Simulation summary

Compound; Functional; Result
TMS–NHMe at a process temperature of 180 °C; our DFT code (PBE-D3); "saddle energy on oxide 0.29 eV; reaction energy on oxide -0.71 eV; log10 of the selectivity for oxide 9.07"
SiMe3(N1CCCCC1), 200 °C; our DFT code (PBE-D3); "saddle energy on oxide 0.20 eV; reaction energy on oxide -0.69 eV"
BMe2(SMe), 200 °C; PySCF (B3LYP, small basis); "saddle energy on oxide 0.59 eV; reaction energy on oxide -0.46 eV; log10 of the selectivity for oxide 0.96; log10 of the exposure that coats the hole, in Pa·s 9.10"
SiMe(iPr)(NMe2)2, 240 °C; our DFT code (PBE-D3); "saddle energy on oxide 0.26 eV; reaction energy on oxide -0.71 eV; log10 of the selectivity for oxide 7.95"
Me2Ge(H)NMe2 at 100 °C; our DFT code (PBE-D3); "saddle energy on oxide -0.11 eV; reaction energy on oxide -0.48 eV; log10 of the selectivity for oxide 10.8"
SiMeEt(NCC(F)(F)F)2, 150 °C; PySCF (B3LYP, small basis); "saddle energy on oxide 0.70 eV; reaction energy on oxide -0.61 eV; log10 of the selectivity for oxide 10.8"
SiMe(CF3)(NMe2)2, 100 °C; B3LYP-D3(BJ); "saddle energy on oxide 0.17 eV; reaction energy on oxide -0.76 eV"
SiHMe2(OMe), 200 °C; our DFT code (PBE-D3); "saddle energy on oxide 0.68 eV; reaction energy on oxide -0.22 eV; log10 of the exposure that coats the hole, in Pa·s 9.65; log10 of the slower surface's coated share -1.90"